Computed values

Within DFT-HSE06, the Oᵢ-O_C associate in 4H-SiC (P6₃mc) (4H polytype, charge +1, spin 1/2, on the hexagonal site of C, about Cs symmetry, nucleus: Si with 4 C at 1.88 to 1.90 Å, 3.05 Å from the atom with the most spin, mean of 2 alike) (remark: this charge is never the stable one; the isotropic part lacks core polarization) is found to have an isotropic part of the ²⁹Si hyperfine tensor of -19.9 MHz and an axial component b of the ²⁹Si hyperfine tensor (A∥ = a + 2b) of -0.78 MHz. The N_O-Ga_Si associate in alpha-quartz SiO₂ (P3₂21) (charge -1, spin 1/2, about C1 symmetry, nucleus: Si with 3 O at 1.62 to 1.63 Å and 1 N at 1.69 Å, 1.69 Å from the atom with the most spin) was studied in DFT-HSE06 (remark: the isotropic part lacks core polarization), where its isotropic part of the ²⁹Si hyperfine tensor equals 43.4 MHz and its axial component b of the ²⁹Si hyperfine tensor (A∥ = a + 2b) equals 1.44 MHz. The N_Si-Ge_Si associate in diamond cubic Si (charge 0, spin 1/2, about C3v symmetry, nucleus: Si with 4 Si at 2.35 to 2.36 Å, 5.86 Å from the atom with the most spin, mean of 3 alike) was studied in DD-PBE0 on HSE06 geometries (remark: sensitive to the k-mesh; the isotropic part lacks core polarization), where its isotropic part of the ²⁹Si hyperfine tensor equals -19.5 MHz and its axial component b of the ²⁹Si hyperfine tensor (A∥ = a + 2b) equals -2.07 MHz. Ge_N in beta-Si₃N₄ (charge 0, spin 1/2, on the N site with 3 Si at a mean 1.73 Å, about C3h symmetry, nucleus: Si with 3 N at 1.71 to 1.73 Å and 1 Ge at 2.14 Å, 2.14 Å from the atom with the most spin, mean of 3 alike) was studied in r2SCAN on HSE06 geometries (remark: this charge is never the stable one; the isotropic part lacks core polarization), where its isotropic part of the ²⁹Si hyperfine tensor equals 33.7 MHz and its axial component b of the ²⁹Si hyperfine tensor (A∥ = a + 2b) equals 1.95 MHz.